DFT results

r²SCAN+U predicts that F6FeKRb2 (Fm-3m) (remark: has imaginary modes; without LO-TO splitting) has a maximum zone-center phonon frequency (no LO-TO splitting) of 539 cm^-1.
r²SCAN+rVV10 gives FeC6H2O4N2·2H2O (P-1) (remark: without LO-TO splitting) a maximum zone-center phonon frequency (no LO-TO splitting) of 3451 cm^-1.
DFT (r2SCAN) gives Cr3NSn (P-4m2) (remark: without LO-TO splitting) a maximum zone-center phonon frequency (no LO-TO splitting) of 556 cm^-1.
r²SCAN+U predicts that FeMgO4Rh (P4122) (remark: without LO-TO splitting) has a maximum zone-center phonon frequency (no LO-TO splitting) of 675 cm^-1.
r²SCAN+rVV10 gives Mn2PtS6 (C2/m) (remark: without LO-TO splitting) a maximum zone-center phonon frequency (no LO-TO splitting) of 376 cm^-1.
DFT (r2SCAN) predicts that BiKP2S6 (P21) (remark: without LO-TO splitting) has a maximum zone-center phonon frequency (no LO-TO splitting) of 664 cm^-1.
r²SCAN+rVV10 gives RbSm2Ag3Se5 (Cmcm) (remark: without LO-TO splitting) a maximum zone-center phonon frequency (no LO-TO splitting) of 192 cm^-1.
r²SCAN+U gives MnHfO4 (P2/c) (remark: without LO-TO splitting) a maximum zone-center phonon frequency (no LO-TO splitting) of 762 cm^-1.
r²SCAN+U gives O9Sr3Ti2V (C2/m) (remark: without LO-TO splitting) a maximum zone-center phonon frequency (no LO-TO splitting) of 829 cm^-1.
r²SCAN+rVV10 gives Bi2OS2 (C2/m) (remark: without LO-TO splitting) a maximum zone-center phonon frequency (no LO-TO splitting) of 578 cm^-1.
r²SCAN+U gives BCr3O6 (Pnma) (remark: without LO-TO splitting) a maximum zone-center phonon frequency (no LO-TO splitting) of 1016 cm^-1.
r²SCAN+U predicts that FeLa3O7 (Cmcm) (remark: without LO-TO splitting) has a maximum zone-center phonon frequency (no LO-TO splitting) of 537 cm^-1.
r²SCAN+rVV10 gives O13P4Sb2 (C2/c) (remark: has imaginary modes; without LO-TO splitting) a maximum zone-center phonon frequency (no LO-TO splitting) of 1258 cm^-1.
r²SCAN+rVV10 gives ScSbSe3 (P21/m) (remark: without LO-TO splitting) a maximum zone-center phonon frequency (no LO-TO splitting) of 268 cm^-1.
In experiments on PtO2 (α, P-3m1), the highest zone-centre phonon is 560 cm⁻¹ (Eg, highest of Raman-active modes only, Raman scattering). r²SCAN+rVV10 gives alpha-platinum dioxide (P63mc) (remark: without LO-TO splitting) a maximum zone-center phonon frequency (no LO-TO splitting) of 606 cm^-1.
DFT (r2SCAN) gives BLiSi2 (P42/nmc) (remark: without LO-TO splitting) a maximum zone-center phonon frequency (no LO-TO splitting) of 698 cm^-1.
r²SCAN+U predicts that Ca2FeMgO12Si4 (C2) (remark: has imaginary modes; without LO-TO splitting) has a maximum zone-center phonon frequency (no LO-TO splitting) of 1064 cm^-1.
DFT (r2SCAN) gives A15 Nb3Si (Pm-3n) (remark: without LO-TO splitting) a maximum zone-center phonon frequency (no LO-TO splitting) of 266 cm^-1.
DFT (r2SCAN) predicts that Au2F8Hg (P4/mcc) (remark: without LO-TO splitting) has a maximum zone-center phonon frequency (no LO-TO splitting) of 632 cm^-1.
r²SCAN+rVV10 gives In2LaSe4Y (P2/m) (remark: without LO-TO splitting) a maximum zone-center phonon frequency (no LO-TO splitting) of 182 cm^-1.
DFT (r2SCAN) gives RuV3Zr2 (P63/mmc) (remark: without LO-TO splitting) a maximum zone-center phonon frequency (no LO-TO splitting) of 322 cm^-1.
DFT (r2SCAN) gives AsNaZn (P4/nmm) (remark: without LO-TO splitting) a maximum zone-center phonon frequency (no LO-TO splitting) of 229 cm^-1.
r²SCAN+rVV10 predicts that CCl18Cs2Lu7 (R-3) (remark: has imaginary modes; without LO-TO splitting) has a maximum zone-center phonon frequency (no LO-TO splitting) of 452 cm^-1.
DFT (r2SCAN) predicts that perovskite-type rubidium niobate (Amm2) (remark: without LO-TO splitting) has a maximum zone-center phonon frequency (no LO-TO splitting) of 640 cm^-1.